Q: What does rev-vdW-DF2 give for atomic C on the Si-terminated NbSi2(10-12) surface (1.0 C atoms/nm², most stable site)?
A: The largest atomic displacement in the host lattice is 0.47 Å and the lattice distortion energy of the host is 1.04 eV.

Q: What does rev-vdW-DF2 give for the transition state for diffusion of H into the Si-terminated tetragonal MoSi2(112) surface (H coverage 1.2 × 10¹⁴ cm⁻², lowest-energy adsorption site ↔ lowest-energy subsurface site no deeper than 2.15 Å)?
A: The largest atomic displacement in the host lattice is 0.39 Å and the lattice distortion energy of the host is 0.58 eV.

Q: What does rev-vdW-DF2 give for the transition state for diffusion of N into the Si-terminated C54-TiSi2(111) surface (axes a < b < c, the most weakly bound atom of an adsorbed layer of 4.4 N atoms/nm² (3 per cell), with the others left on the surface, between its most stable site on the surface and that up to 2.15 Å deep) (remark: the clean surface is partly reconstructed)?
A: The maximal host-lattice displacement u_max produced jointly by all N atoms in the cell is 0.62 Å and the substrate distortion energy E_dist per cell from all nitrogen atoms combined is 1.47 eV.

Task: estimate the rev-vdW-DF2 result for an adsorbed O atom on CoSi(100) with mixed Co–Si termination (1.3 oxygen atoms per square nanometre, energetically most favourable site).
Answer: largest atomic displacement in the host lattice 0.32 Å and lattice distortion energy of the host 0.33 eV

Q: What does rev-vdW-DF2 give for the transition state for F diffusion into Rh(111) (1.8 F atoms/nm², between its most stable site on the surface and that 2.15 to 4.3 Å deep) (remark: the saddle leads to a state with a displaced host atom)?
A: The largest atomic displacement in the host lattice is 0.94 Å and the lattice distortion energy of the host is 3.90 eV.

Q: What does rev-vdW-DF2 give for P(ads) on the Ir (111) facet (1.7 phosphorus atoms per square nanometre, energetically most favourable site)?
A: The largest atomic displacement in the host lattice is 0.11 Å and the lattice distortion energy of the host is 0.20 eV.

Q: What does rev-vdW-DF2 give for the transition state for diffusion of H into the stepped Mo(321) surface (the most weakly bound atom of an adsorbed layer of 14.4 H atoms/nm² (8 per cell), with the others left on the surface, between its most stable site on the surface and that up to 2.15 Å deep)?
A: The maximal host-lattice displacement u_max produced jointly by all H atoms in the cell is 0.22 Å and the substrate distortion energy E_dist per cell from all hydrogen atoms combined is 0.70 eV.

Q: What does rev-vdW-DF2 give for the transition state for diffusion of H into the ferromagnetic Co(0001) surface (2.1 H atoms/nm², between its most stable site on the surface and that up to 2.15 Å deep)?
A: The largest atomic displacement in the host lattice is 0.13 Å and the lattice distortion energy of the host is 0.24 eV.

Task: estimate the rev-vdW-DF2 result for O absorbed interstitially just under the (100) surface of Pd (O areal density 1.6 nm⁻², energetically preferred site in the top 2.15 Å of the solid).
Answer: largest atomic displacement in the host lattice 0.54 Å and lattice distortion energy of the host 1.02 eV

Task: estimate the rev-vdW-DF2 result for B absorbed interstitially just under the (111) surface of Pt (B areal density 2.1 nm⁻², energetically preferred site in the top 2.15 Å of the solid).
Answer: largest atomic displacement in the host lattice 0.29 Å and lattice distortion energy of the host 0.66 eV

Q: What does rev-vdW-DF2 give for the transition state for H diffusion into W(110) (H coverage 1.8 × 10¹⁴ cm⁻², lowest-energy adsorption site ↔ lowest-energy subsurface site no deeper than 2.15 Å)?
A: The largest atomic displacement in the host lattice is 0.19 Å and the lattice distortion energy of the host is 0.37 eV.

Task: estimate the rev-vdW-DF2 result for F absorbed interstitially just under the (111) surface of Al (2.0 × 10¹⁴ F atoms/cm², most stable position in the 2.15–4.3 Å depth range).
Answer: largest atomic displacement in the host lattice 0.31 Å and lattice distortion energy of the host 0.64 eV

Task: estimate the rev-vdW-DF2 result for the atomic O adsorbate on the Al-terminated Al₃Ta (110) facet (1.4 oxygen atoms per square nanometre, energetically most favourable site).
Answer: largest atomic displacement in the host lattice 0.16 Å and lattice distortion energy of the host 0.19 eV

Q: What does rev-vdW-DF2 give for atomic oxygen incorporated interstitially just below the Al-terminated (110) facet of Al₃Ti (4 O adatoms per cell (5.7 nm⁻²), the most weakly bound one moved to its preferred subsurface site no deeper than 2.15 Å while the rest remain adsorbed)?
A: The maximal host-lattice displacement u_max produced jointly by all O atoms in the cell is 0.65 Å and the substrate distortion energy E_dist per cell from all oxygen atoms combined is 1.07 eV.

Q: What does rev-vdW-DF2 give for subsurface interstitial O under the Al-terminated γ-TiAl(110) surface (indices of the four-atom cell, the most weakly bound atom of an adsorbed layer of 4.4 O atoms/nm² (3 per cell), with the others left on the surface, most stable site 2.15 to 5 Å deep)?
A: The maximal host-lattice displacement u_max produced jointly by all O atoms in the cell is 0.23 Å and the substrate distortion energy E_dist per cell from all oxygen atoms combined is 0.79 eV.

Q: What does rev-vdW-DF2 give for atomic carbon incorporated interstitially just below the Al-terminated (100) facet of RuAl (C areal density 1.4 nm⁻², energetically preferred site in the top 2.15 Å of the solid)?
A: The largest atomic displacement in the host lattice is 0.96 Å and the lattice distortion energy of the host is 2.03 eV.

Task: estimate the rev-vdW-DF2 result for subsurface interstitial N under the Ni/Si-terminated NiSi(111) surface (axes b < a < c, 1.3 N atoms/nm², most stable site up to 2.15 Å deep).
Answer: largest atomic displacement in the host lattice 0.85 Å and lattice distortion energy of the host 1.79 eV

Task: estimate the rev-vdW-DF2 result for the transition state for H diffusion into Cu(100) (1.7 H/nm², most stable subsurface site at depth ≤ 2.15 Å ↔ most stable site at depth 2.15–4.3 Å).
Answer: largest atomic displacement in the host lattice 0.17 Å and lattice distortion energy of the host 0.22 eV

Task: estimate the rev-vdW-DF2 result for N(ads) on the Ta (110) facet (1.6 nitrogen atoms per square nanometre, energetically most favourable site).
Answer: largest atomic displacement in the host lattice 0.36 Å and lattice distortion energy of the host 0.60 eV

Q: What does rev-vdW-DF2 give for subsurface interstitial H under the Co/Si-terminated CoSi2(110) surface (1.2 H atoms/nm², most stable site up to 2.15 Å deep)?
A: The largest atomic displacement in the host lattice is 0.25 Å and the lattice distortion energy of the host is 0.25 eV.

Task: estimate the rev-vdW-DF2 result for the transition state for diffusion of H into the ferromagnetic Ni(111) surface (2.1 H/nm², most stable subsurface site at depth ≤ 2.15 Å ↔ most stable site at depth 2.15–4.3 Å).
Answer: largest atomic displacement in the host lattice 0.11 Å and lattice distortion energy of the host 0.23 eV

Task: estimate the rev-vdW-DF2 result for subsurface interstitial N under the Ru(0001) surface (the most weakly bound atom of an adsorbed layer of 10.5 N atoms/nm² (6 per cell), with the others left on the surface, most stable site up to 2.15 Å deep).
Answer: maximal host-lattice displacement u_max produced jointly by all N atoms in the cell 0.77 Å and substrate distortion energy E_dist per cell from all nitrogen atoms combined 2.92 eV

Task: estimate the rev-vdW-DF2 result for the transition state for C diffusion into Si-terminated PtSi(011) (axes b < a < c, 1.3 C atoms/nm², between its most stable site up to 2.37 Å deep and that 2.37 to 4.73 Å deep).
Answer: largest atomic displacement in the host lattice 0.63 Å and lattice distortion energy of the host 2.34 eV

Q: What does rev-vdW-DF2 give for atomic oxygen incorporated interstitially just below the Si-terminated (101̄2) facet of TaSi₂ (O areal density 1.0 nm⁻², energetically preferred site in the top 2.15 Å of the solid)?
A: The largest atomic displacement in the host lattice is 0.95 Å and the lattice distortion energy of the host is 1.40 eV.